[r²SCAN] cubic TaC (Fm-3m), free-standing (111) slab, 2.97 nm thick,, 23 atomic layers, Ta-terminated on both sides, T = 300 K, transport along [10-1], projected onto atomic spheres: proportion of conductance from surface states in the ballistic limit (weight within 5 Å of the surface exceeding 75%) = 6 %
[rev-vdW-DF2] atomic I adsorbed on Si-terminated C54-TiSi2(111) precovered with 1.7 C6H6 per nm², A = 1.82 nm² (remark: this method missed its lab check on clean surfaces): energy of adsorption (negative = exothermic) = -2.59 eV
[detailed balance with unit sticking on r2SCAN+rVV10//rev-vdW-DF2] SiI3N(CH3)2 adsorbed on Si/Ti-terminated Ti5Si3(0001) (remark: the same calculation in rev-vdW-DF2 missed its lab check on binding energies; run without spin, with rev-vdW-DF2's change with spin added; the program warned about an electronic state): log10 of the rate constant for desorption in s⁻¹ at 200 °C = -1.4, log10 of the rate constant for desorption in s⁻¹ at 300 °C = 2.1, log10 of the rate constant for desorption in s⁻¹ at 400 °C = 4.6
[r2SCAN on r2SCAN+rVV10 geometries] bare (010) face of beta-Ga₂O₃, F atom (bonded to Mo; F-Mo 1.86 Å) of intact adsorbed MoF6, adsorbate coverage of 0.73 per nm² (remark: the surface is metastable, as it has a lower form; partly dissociated, with a bond stretched by over 18%; at best metastable, as a reacted form is lower; a bond of the surface opens; less sure, as electrons probably drifted into a level that the hole pulls down): q_Bader(F) with the core hole (hole charge included) = 0.05 e, increase in the adsorbate's Bader electron population with the core hole (an overestimate of the charge transfer) = 0.40